Simulation summary

crystal  symmetry  theory  heat of formation [eV per atom]
YCd2  P6/mmm  DFT (r2SCAN)  -0.39
Pd4Pt5In4  I4/m  DFT (r2SCAN)  -0.47
Rb2TlRuCl6  I4/m  r2SCAN+rVV10  -1.50
BaRuIrGe2  #119  DFT (r2SCAN)  -0.63